Compound  Case  Method  Length of the defect's H-S bond [Å]
diamond (carbon)  sulfur substitutional paired with hydrogen at an interstitial site, charge state -1, Cs symmetry  RPBE at r²SCAN's lattice  1.291